We ran MACE-MPA-0 (machine-learned potential) on tetragonal Li2TaSbO6 (P4/m, no. 83) and found that its lowest Γ-point phonon frequency excluding acoustic modes (imaginary reported as negative) is -203.0 cm-1.

We ran SevenNet-l3i5 (machine-learned potential) on monoclinic Ga2GeSiO7 (Cm, no. 8) (remark: doubtful: it relaxed to a cell whose proportions differ from the given one's by over 8%) and found that its lowest Γ-point phonon frequency excluding acoustic modes (imaginary reported as negative) is -36.35 cm-1.

We ran rev-vdW-DF2 on 2H-WTe2 (P63/mmc) and found that its lowest Γ-point phonon frequency excluding acoustic modes (imaginary reported as negative) is 22.67 cm-1.

We ran Tersoff (force field) on Ge3Si (P3m1) (+5.4% shear strain between [1-100] and [0001]) and found that its lowest Γ-point phonon frequency excluding acoustic modes (imaginary reported as negative) is 114.9 cm-1.

When a 2D sheet of C (-1% uniaxial strain in its plane, at right angles to a shortest lattice vector) is calculated with GGA-PBEsol, the lowest Γ-point phonon frequency excluding acoustic modes (imaginary reported as negative) is 874.0 cm-1.

We ran MACE-MPA-0 (machine-learned potential) on monoclinic AlInGa2O6 (Cm, no. 8) and found that its lowest Γ-point phonon frequency excluding acoustic modes (imaginary reported as negative) is 77.69 cm-1.

When rhombohedral GaAlP2 (R3m, no. 160) is calculated with GGA-PBE, the lowest Γ-point phonon frequency excluding acoustic modes (imaginary reported as negative) is 94.46 cm-1.

When Li2TaAsO6 (R-3) is calculated with GGA-PBEsol, the lowest Γ-point phonon frequency excluding acoustic modes (imaginary reported as negative) is 85.48 cm-1.

We ran rigid-ion Morse (force field) on Cu2O (Pn-3m) (-3% uniaxial strain along [111]) and found that its lowest Γ-point phonon frequency excluding acoustic modes (imaginary reported as negative) is -49.96 cm-1.

When rutile SnO2 (P42/mnm) (+1.5% uniaxial strain along [001]) is calculated with GGA-PBEsol, the lowest Γ-point phonon frequency excluding acoustic modes (imaginary reported as negative) is 107.3 cm-1.

When trigonal Cd2PI (P3m1, no. 156) (-2.4% biaxial strain in the (0001) plane) is calculated with rev-vdW-DF2, the lowest Γ-point phonon frequency excluding acoustic modes (imaginary reported as negative) is 26.42 cm-1.

When cubic Au2P (Fd-3m, no. 227) is calculated with PET-OMat-S (machine-learned potential), the lowest Γ-point phonon frequency excluding acoustic modes (imaginary reported as negative) is -194.7 cm-1.